DFT results

[DFT-r2SCAN] Zn2SnSiN4 in I-4 (remark: signs depend on the cell's orientation): Pockels coefficient r51 = 0.72 pm/V, Pockels coefficient r13 = 0.60 pm/V, Pockels coefficient r41 = 0.12 pm/V, Pockels coefficient r63 = 0.06 pm/V
[DFT-r2SCAN] BeZnSi2As4 in I-4 (remark: signs depend on the cell's orientation): Pockels coefficient r63 = 1.56 pm/V, Pockels coefficient r41 = 1.50 pm/V, Pockels coefficient r51 = 0.14 pm/V, Pockels coefficient r13 = 0.11 pm/V
[r2SCAN and r2SCAN+rVV10] MgCdSeS in P3m1 (remark: signs depend on the cell's orientation): Pockels coefficient r22 = 1.60 pm/V, Pockels coefficient r33 = 1.12 pm/V, Pockels coefficient r13 = -0.56 pm/V, Pockels coefficient r51 = -0.43 pm/V
[DFT-r2SCAN] AgHg2AlS4 in I-42m (remark: signs depend on the cell's orientation): Pockels coefficient r41 = 12.6 pm/V, Pockels coefficient r63 = 6.31 pm/V
[DFT-r2SCAN] SrLa5F17 in P1 (remark: signs depend on the cell's orientation): Pockels coefficient r63 = 0.06 pm/V, Pockels coefficient r31 = 0.06 pm/V, Pockels coefficient r33 = -0.06 pm/V, Pockels coefficient r13 = 0.04 pm/V, Pockels coefficient r62 = 0.04 pm/V, Pockels coefficient r61 = -0.03 pm/V
[DFT-r2SCAN] GaHfSbO6 in P42nm (remark: signs depend on the cell's orientation): Pockels coefficient r33 = -0.72 pm/V, Pockels coefficient r51 = -0.06 pm/V, Pockels coefficient r13 = -0.05 pm/V
[r2SCAN and r2SCAN+rVV10] AgAlP2S6 in C2 (remark: signs depend on the cell's orientation): Pockels coefficient r63 = 0.03 pm/V, Pockels coefficient r41 = 0.02 pm/V
[DFT-r2SCAN] pseudo-orthorhombic CaAl2Si2O8 (remark: signs depend on the cell's orientation): Pockels coefficient r32 = -0.49 pm/V, Pockels coefficient r61 = 0.34 pm/V, Pockels coefficient r22 = 0.29 pm/V, Pockels coefficient r43 = -0.17 pm/V, Pockels coefficient r52 = -0.15 pm/V, Pockels coefficient r63 = -0.12 pm/V
[DFT-r2SCAN] YScSi2O7 in C2 (remark: signs depend on the cell's orientation): Pockels coefficient r32 = 0.98 pm/V, Pockels coefficient r41 = -0.98 pm/V, Pockels coefficient r43 = 0.79 pm/V, Pockels coefficient r52 = -0.70 pm/V, Pockels coefficient r63 = -0.61 pm/V, Pockels coefficient r61 = -0.59 pm/V
[DFT-r2SCAN] MgCd3O4 in P-43m (remark: signs depend on the cell's orientation): Pockels coefficient r41 = 4.64 pm/V
[DFT-r2SCAN] SrAl4O7 in Pmn21 (remark: signs depend on the cell's orientation): Pockels coefficient r33 = 4.18 pm/V, Pockels coefficient r23 = -1.72 pm/V, Pockels coefficient r51 = 0.77 pm/V, Pockels coefficient r42 = -0.56 pm/V, Pockels coefficient r13 = 0.36 pm/V
[DFT-r2SCAN] Cd5(BO3)3F in Cm (remark: signs depend on the cell's orientation): Pockels coefficient r13 = 2.38 pm/V, Pockels coefficient r11 = 1.89 pm/V, Pockels coefficient r33 = 1.46 pm/V, Pockels coefficient r42 = -1.17 pm/V, Pockels coefficient r31 = 0.96 pm/V, Pockels coefficient r21 = -0.87 pm/V
[DFT-r2SCAN] Zn2SiO4-II (remark: signs depend on the cell's orientation): Pockels coefficient r63 = -0.18 pm/V, Pockels coefficient r41 = -0.01 pm/V
[DFT-r2SCAN] LaScMoO6 in P312 (remark: signs depend on the cell's orientation): Pockels coefficient r22 = 3.58 pm/V, Pockels coefficient r41 = -1.38 pm/V
[DFT-r2SCAN] SrWON2 in Pca21 (remark: signs depend on the cell's orientation): Pockels coefficient r33 = -11.0 pm/V, Pockels coefficient r51 = -9.93 pm/V, Pockels coefficient r42 = -9.62 pm/V, Pockels coefficient r13 = 6.54 pm/V, Pockels coefficient r23 = 0.16 pm/V
[r2SCAN and r2SCAN+rVV10] AuBrF6 in P21 (remark: signs depend on the cell's orientation): Pockels coefficient r52 = -0.14 pm/V, Pockels coefficient r41 = 0.00 pm/V
[r2SCAN and r2SCAN+rVV10] NaInBr4 in P212121 (remark: signs depend on the cell's orientation): Pockels coefficient r63 = -0.89 pm/V, Pockels coefficient r41 = 0.72 pm/V, Pockels coefficient r52 = -0.55 pm/V
[r2SCAN and r2SCAN+rVV10] Sn4TeS3 in Pm (remark: signs depend on the cell's orientation): Pockels coefficient r53 = 1.32 pm/V, Pockels coefficient r31 = -0.40 pm/V, Pockels coefficient r51 = -0.30 pm/V, Pockels coefficient r42 = -0.12 pm/V
[DFT-r2SCAN] SrAl2O4 in C2 (remark: signs depend on the cell's orientation): Pockels coefficient r43 = -1.37 pm/V, Pockels coefficient r22 = -1.19 pm/V, Pockels coefficient r32 = -1.01 pm/V, Pockels coefficient r12 = -0.57 pm/V, Pockels coefficient r41 = 0.52 pm/V, Pockels coefficient r63 = 0.42 pm/V
[DFT-r2SCAN] SrCa(O2)2 in C2 (remark: signs depend on the cell's orientation): Pockels coefficient r32 = 0.55 pm/V, Pockels coefficient r43 = 0.52 pm/V, Pockels coefficient r63 = -0.49 pm/V, Pockels coefficient r52 = -0.39 pm/V, Pockels coefficient r22 = -0.23 pm/V, Pockels coefficient r41 = -0.21 pm/V
[DFT-r2SCAN] Y3GaO6 in Cmc21 (remark: signs depend on the cell's orientation): Pockels coefficient r33 = 1.77 pm/V, Pockels coefficient r23 = -1.12 pm/V, Pockels coefficient r51 = -0.90 pm/V, Pockels coefficient r13 = -0.82 pm/V, Pockels coefficient r42 = -0.65 pm/V
[DFT-r2SCAN] AgZnAsS3 in Cc (remark: signs depend on the cell's orientation): Pockels coefficient r33 = 6.00 pm/V, Pockels coefficient r42 = 2.59 pm/V, Pockels coefficient r31 = -2.08 pm/V, Pockels coefficient r11 = -1.90 pm/V, Pockels coefficient r62 = 1.56 pm/V, Pockels coefficient r21 = 1.56 pm/V
[r2SCAN and r2SCAN+rVV10] In4SiS4 in Cc (remark: signs depend on the cell's orientation): Pockels coefficient r13 = -0.79 pm/V, Pockels coefficient r51 = -0.66 pm/V, Pockels coefficient r62 = -0.38 pm/V, Pockels coefficient r23 = 0.12 pm/V
[r2SCAN and r2SCAN+rVV10] wurtzite CuI (remark: signs depend on the cell's orientation): Pockels coefficient r33 = -1.24 pm/V, Pockels coefficient r13 = 0.44 pm/V, Pockels coefficient r51 = 0.38 pm/V